Simulation summary

* Zr$_2$HfSe$_3$S$_3$ (P1): DFT-LDA (remark: doubtful: it includes the strain energy of another functional's geometry) E$_{mix}$ (ref. HfZr$_2$Se$_6$ and HfZr$_2$S$_6$, both P$\bar{3}$1m) 1.185 meV/atom